Simulation summary

| Formula | Space group | Functional | Magnetization M [μB per atom] |
|---|---|---|---|
| Li2CuAs | F-43m, cubic | PBE | 0.00 |